otherwise clean InSb(110), reaction H2(g) + Cl* → H* + HCl(g) (exchange with a surface group; the molecule's H atom bonds to the surface group's Cl atom, and the rest of the molecule stays on the surface) at a surface In atom, a neighbouring Sb bears H, 1.80 nm² cell; rev-vdW-DF2//r2SCAN+rVV10 (remark: not checked against measurements); barrier height referenced to the adsorbed state: 1.03 eV; ΔETS with reactants at infinite separation as reference: 0.96 eV; reverse barrier from the adsorbed products: 0.11 eV; max(Ej − Ei) over all states i and later states j of the reaction path, including the desorbed state: 1.35 eV
α-cristobalite SiO2(101) with a single-silanol density of 4.9 nm⁻², reaction O-GaEt2* + H → O-GaEt(CH2CH2)* + H2 (hydrogen abstraction by a radical; following O-H* + GaEt3 → O-GaEt2* + C2H6; the grafted Ga is bonded to one O and one OH of the surface), A_cell = 1.63 nm²; rev-vdW-DF2//r2SCAN+rVV10 (remark: not checked against measurements); E_act (adsorbed reactants → TS): 0.03 eV; saddle-point energy relative to the reactant asymptote: 0.01 eV; reverse barrier from the adsorbed products: 0.46 eV; overall barrier Eb (biggest climb from any state to a downstream state, up to and including desorption): 0.03 eV
β-Si3N4(0001) terminated with 6.0 NH2 and 6.0 NH groups per nm², reaction N-H* + In(NMe2)3 → N-In(NMe2)2* + HNMe2 (first ligand exchange), A_cell = 1.50 nm²; rev-vdW-DF2//r2SCAN+rVV10 (remark: r2SCAN+rVV10 missed its lab check on barriers); E_act (adsorbed reactants → TS): 0.45 eV; saddle-point energy relative to the reactant asymptote: -0.78 eV; reverse barrier from the adsorbed products: 0.76 eV; overall barrier Eb (biggest climb from any state to a downstream state, up to and including desorption): 0.50 eV
bixbyite-structure In2O3(111) surface hydroxylated with 3.4 bridge-bonded OH per nm², reaction O-H* + InI3 → O-InI2* + HI (first ligand exchange), in-plane supercell area 1.78 nm²; r2SCAN+rVV10 (remark: this method missed its lab check on barriers; a barrierless path may exist; a lower path may exist; no saddle was found); barrier height referenced to the adsorbed state: 2.21 eV
amorphous InGaZnO4 with 6.9 OH per nm², reaction O-H* + W(NtBu)2(NMe2)2 → O-W(NtBu)2(NMe2)* + HNMe2 (first ligand exchange), 1.16 nm² cell; rev-vdW-DF2//r2SCAN+rVV10 (remark: r2SCAN+rVV10 missed its lab check on barriers; crowded by its periodic images; one patch of a glass that a learned potential made); E_act (adsorbed reactants → TS): 0.08 eV; saddle-point energy relative to the reactant asymptote: -1.05 eV; reverse barrier from the adsorbed products: 0.61 eV
clean Al(111), reaction WCl4* → WCl3* + Cl* (further dissociation; following WCl5 → WCl4* + Cl*; the grafted W is bonded to four Al of the surface), in-plane supercell area 1.10 nm²; rev-vdW-DF2//r2SCAN+rVV10 (remark: not checked against measurements; a lower path may exist; the saddle may be that of another motion); barrier height: 0.55 eV; energy barrier of the reverse step: 0.01 eV
bare (110) surface of In0.5Ga0.5As, etch step *GaF + HF(g) → *GaF-F + H (on 1 As) (HF splitting its H-F bond; once the site has reacted with 1 HF), A_cell = 1.46 nm²; r2SCAN+rVV10 (remark: not checked against measurements; a higher saddle may lie on the way; the alloy is an ordered stand-in); E_act (adsorbed reactants → TS): 1.11 eV; saddle-point energy relative to the separated-reactant asymptote: 0.00 eV; Ea (reverse): 0.30 eV
bixbyite-structure Y2O3(111) surface hydroxylated with 3.1 bridge-bonded OH per nm², reaction O-H* + ZnEt2 → O-ZnEt* + C2H6 (first ligand exchange), in-plane supercell area 1.94 nm²; ωB97M-V//r2SCAN+rVV10 (remark: r2SCAN+rVV10 missed its lab check on barriers); barrier height referenced to the adsorbed state: 1.25 eV; ΔETS with reactants at infinite separation as reference: -0.19 eV; reverse barrier from the adsorbed products: 1.25 eV; max(Ej − Ei) over all states i and later states j of the reaction path, including the desorbed state: 1.25 eV